Simulation summary

Q: What does DFT (r2SCAN) give for monoclinic NaBaUN3 (No. 15)?
A: The distance to the next valence band is 0.51 eV.

Q: What does hybrid DFT (HSE06) give for monoclinic BaYFe4O7 (No. 4)?
A: The sizes of the largest moments within atomic spheres (Fe) is 3.75 μB and the sizes of the largest moments within atomic spheres (O) is 0.20 μB.

Task: estimate the DFT (r2SCAN) result for trigonal Ba6Rh2Ag (No. 162).
Answer: formation energy -0.21 eV per atom

Task: estimate the r2SCAN+rVV10 result for triclinic C10H9N3O4 (No. 2).
Answer: formation energy -0.23 eV per atom

Q: What does r2SCAN+rVV10 give for hexagonal K5AgP2 (No. 194)?
A: The electron density of states mass is 0.29 m_e, the effective density of conduction states at 300 K is 3.9e+18 per cm³, the distance to the next conduction band is 0.76 eV, the hole mass is 3.5 m_e, the hole density of states mass is 10 m_e and the effective density of valence states at 300 K is 7.9e+20 per cm³.

Task: estimate the r2SCAN+rVV10 result for monoclinic Cu3(TeO3)2Br2 (No. 12).
Answer: magnetic moment 0.00 μB per atom

Q: What does DFT (r2SCAN) give for monoclinic Y3FeSi3 (No. 12)?
A: The shear modulus is 68.0 GPa, the Young's modulus is 164 GPa, the Poisson ratio is 0.20, the density is 4.80 g/cm³, the hydrostatic bulk modulus is 91.9 GPa and the universal anisotropy index is 0.14.

Q: What does hybrid DFT (HSE06) give for cubic ZnRh5S8 (No. 216)?
A: The calculated least direct gap is 1.25 eV.

Q: What does DFT (r2SCAN) give for trigonal Ba3Mg2Au4Ga2 (No. 164)?
A: The field gradient Vzz (Ga) is 9.55 ×10²¹ V/m², the field gradient's asymmetry (Ga) is 0.00, the quadrupole coupling size (Ga) is 39.5 MHz and the highest NQR line (Ga) is 19.7 MHz.

Q: What does r2SCAN+rVV10 give for KIn2Sn2Cl7 (Imm2)?
A: The volume is 32.4 Å³ per atom.

Task: estimate the hybrid DFT (HSE06) result for rhombohedral Fe3Cm(BO3)4 (No. 155).
Answer: calculated band gap 3.74 eV

Task: estimate the DFT (r2SCAN) result for tetragonal Ti2CrMn5B2 (No. 127).
Answer: mean Bader charge (Ti) 1.36 e, mean Bader charge (Cr) 0.08 e, mean Bader charge (Mn) -0.11 e and mean Bader charge (B) -1.13 e